Compound  Space group  Theory  Remark  Debye-averaged speed of sound [km/s]  Maximum sound velocity over all directions [km/s]  Slowest speed of sound in any crystal direction [km/s]  Longitudinal acoustic impedance of the polycrystalline aggregate [MRayl]  Cahill–Watson–Pohl κ_L,min at T = 300 K [W/(m K)]
ordered K₂Mg₀.₅Zn₀.₅O₂  I222  DFT (r2SCAN)  -  2.52  5.82  1.57  15.0  0.74
Ca₃Mg₂Cu₂As₄  P3̄m1  r²SCAN+rVV10  -  3.63  5.88  3.17  23.3  0.80
IrSbAs  P2₁/c  DFT (r2SCAN)  -  3.30  5.61  2.54  55.0  0.77
NaTa(BO₃)₂  R3̄  DFT (r2SCAN)  -  2.96  6.79  1.84  24.7  1.10
Bi2AuGeSe5  P2/m  r²SCAN+rVV10  -  1.76  3.63  1.28  21.6  0.38
Co₂UO₆  P3̄1m  DFT (r2SCAN)  -  3.77  7.10  3.02  54.4  1.28
LuOI  R3̄m  r²SCAN+rVV10  -  1.76  4.01  1.13  24.1  0.44
BaAl2S4  Cccm  DFT (r2SCAN)  -  2.90  6.04  2.22  13.7  0.60
marcasite FeS2  Pnnm  r²SCAN+rVV10  -  5.79  9.29  4.65  41.5  1.39
CuPaCl₆  R3̄  DFT (r2SCAN)  -  1.70  3.53  1.27  11.1  0.36
LaHoO₂Te  I4mm  DFT (r2SCAN)  -  2.22  4.86  1.35  30.5  0.58
cubic CsSnBr₃  -  r²SCAN+rVV10  -  1.69  3.63  1.17  12.7  0.30
YBiCu₂S₄  P3m1  DFT-PBEsol  -  2.64  5.00  1.86  26.6  0.66
DyWB4  Pbam  DFT (r2SCAN)  -  4.96  7.18  4.21  72.2  1.44
β-PtO₂  Pnnm  DFT (r2SCAN)  -  3.18  6.46  1.84  65.8  1.12
Cu₂SiS₃  Imm2  DFT (r2SCAN)  -  3.43  6.39  2.43  23.6  0.88
La₄PdTl₁₂  Im3̄m  DFT (r2SCAN)  metallic, and in good metals electrons carry most of the heat  1.74  2.90  1.51  31.5  0.36
LuScNi₂B₈  Amm2  DFT-PBEsol  metallic, and in good metals electrons carry most of the heat  5.34  8.99  3.96  53.6  1.65
NaLi₂Br₃  P3̄m1  DFT (r2SCAN)  -  2.38  3.83  2.02  12.6  0.53